DFT results

Calculations on Au8MnCs8I15Br8 [P1, No. 1] with r²SCAN+rVV10 yield a ΔEf of -0.90 eV/atom. With r²SCAN, we obtain for GdCa2O3 [P-3m1, No. 164] a ΔEf of -3.11 eV/atom.